Calculated properties

When Cs2P3 (Fmmm) is calculated with HSEsol, the theoretical energy band gap is 1.38 eV.

We ran r2SCAN+U+rVV10 on Cl6CrInRb2 (Fm-3m, No. 225) and found that its volume per atom is 28.2 A^3/atom.

We ran GGA-PBE on layered antiperovskite Br3Li7O2 and found that its magnetic moment is 0.00 μB per atom.

We ran diffusion Monte Carlo on cohesion (with LDA's fixed nodes) on Ca9Sb2Si3 (P-3m1, No. 164) and found that its DMC cohesive energy is 3.25 eV/atom.